{"compound": "SnPbBr₄", "space_group": "#10", "system": "under +3.6% shear between [010] and [001]", "method": "rev-vdW-DF2", "effective mass of electrons [m_0]": 0.39}
{"compound": "bismuth niobate (BiNbO₄)", "space_group": "#115", "method": "vdW-DF-C09", "remark": "doubtful", "effective mass of electrons [m_0]": 0.66}
{"compound": "InBN₂", "space_group": "#156", "method": "PBEsol", "effective mass of electrons [m_0]": 0.18}
{"compound": "KYHf₂O₆", "space_group": "#38", "method": "PBEsol", "remark": "doubtful", "effective mass of electrons [m_0]": 1.09}
{"compound": "GaAlP2", "space_group": "R3m", "system": "+3.6% shear strain between [0001] and [1-100]", "method": "GLLB-SC", "effective mass of electrons [m_0]": 0.30}
{"compound": "YLuAl₂O₆", "space_group": "#164", "system": "+0.8% biaxial strain parallel to (0001)", "method": "PBE", "remark": "doubtful", "effective mass of electrons [m_0]": 0.06}
{"compound": "alpha-cristobalite silica", "space_group": "#92", "system": "+1% biaxial strain parallel to (110)", "method": "LDA", "effective mass of electrons [m_0]": 0.54, "expt.": "SiO2 (amorphous): electron mass 0.5 m_e (film, tunnelling effective mass, thermally grown thin oxide, Fowler-Nordheim tunnelling)"}
{"compound": "Sr2TiGeO6", "space_group": "Fm-3m", "system": "on the lattice of Sr2HfGeO6", "method": "r2SCAN", "remark": "doubtful", "effective mass of electrons [m_0]": 1.86}
{"compound": "Ga₄Se₃S", "space_group": "#156", "system": "+2% biaxial strain parallel to (0001)", "method": "optB86b-vdW", "effective mass of electrons [m_0]": 0.10}
{"compound": "Ba₂TiSnO₆", "space_group": "#123", "method": "AM05", "effective mass of electrons [m_0]": 0.39}
{"compound": "YAl₄BN₆", "space_group": "#156", "method": "PBEsol", "remark": "doubtful", "effective mass of electrons [m_0]": 0.53}
{"compound": "Sn₃PtS₈", "space_group": "#166", "method": "PBE", "effective mass of electrons [m_0]": 0.53}
{"compound": "MgZn₅Se₆", "space_group": "#8", "method": "PBE", "effective mass of electrons [m_0]": 0.11}
{"compound": "GeZr₂O₆", "space_group": "#71", "system": "at p = 4 GPa", "method": "PBEsol", "effective mass of electrons [m_0]": 0.52}
{"compound": "Ca₂BiTaO₆", "space_group": "#87", "system": "lattice parameters set to Pb₂BiTaO₆ values", "method": "PBE", "effective mass of electrons [m_0]": 0.64}
{"compound": "CdSnO2", "space_group": "P4/nmm", "method": "r²SCAN+D3(BJ)", "effective mass of electrons [m_0]": 0.46}
{"compound": "aluminum niobate (AlNbO₄)", "space_group": "#119", "method": "PBEsol", "remark": "doubtful", "effective mass of electrons [m_0]": 0.53}
{"compound": "HfZrGe2O8", "space_group": "I-4", "system": "+1% uniaxial strain along [110]", "method": "PBE", "remark": "doubtful", "effective mass of electrons [m_0]": 0.80}
{"compound": "GaAl₂BN₄", "space_group": "#6", "method": "r2SCAN", "effective mass of electrons [m_0]": 0.35}
{"compound": "Cd3SiO5", "space_group": "P4/nmm", "system": "-0.5% biaxial strain in the (001) plane", "method": "PBEsol", "effective mass of electrons [m_0]": 0.24}
{"compound": "cubic perovskite lanthanum aluminate", "system": "+1.5% [110] uniaxial strain", "method": "WC", "effective mass of electrons [m_0]": 0.56}
{"compound": "rhombohedral BiFeO3", "space_group": "R3c", "system": "+1.2% biaxial strain in the (0001) plane", "method": "mBJ", "effective mass of electrons [m_0]": 4.16}
{"compound": "BaSrScTaO6", "space_group": "P42/mmc", "method": "PW91", "effective mass of electrons [m_0]": 0.54}
{"compound": "KF", "space_group": "Fm-3m", "system": "-1% uniaxial strain along [001]", "method": "PBE+D3(BJ)", "effective mass of electrons [m_0]": 0.55}
{"compound": "Al₂TaNbO₈", "space_group": "#8", "system": "(001) plane strained biaxially by -3%, remaining dimensions unchanged", "method": "PBE", "effective mass of electrons [m_0]": 2.60}
{"compound": "WMoSSe₃", "space_group": "#31", "system": "(010) plane strained biaxially by +1%, remaining dimensions unchanged", "method": "PBE+D3(BJ)", "effective mass of electrons [m_0]": 0.69}
{"compound": "SnGeN2", "space_group": "Ima2", "system": "+0.5% biaxial strain in the (001) plane", "method": "PBE+D3", "remark": "doubtful: the differences between the cells may be largely numerical noise or rounding", "effective mass of electrons [m_0]": 0.27}
{"compound": "Zr₃SiO₈", "space_group": "#10", "method": "optB86b-vdW", "effective mass of electrons [m_0]": 0.72}
{"compound": "Sn₂AsBr", "space_group": "#31", "system": "+1% biaxial strain parallel to (010)", "method": "rev-vdW-DF2", "remark": "doubtful", "effective mass of electrons [m_0]": 0.21}
{"compound": "WMoS4", "space_group": "P-6m2", "method": "PBE", "effective mass of electrons [m_0]": 0.56}
{"compound": "Cd₂SSe", "space_group": "#8", "system": "under +3% shear between [100] and [010]", "method": "r2SCAN", "effective mass of electrons [m_0]": 0.12}
{"compound": "Ag5FCl4", "space_group": "I4/mmm", "method": "rev-vdW-DF2", "effective mass of electrons [m_0]": 0.29}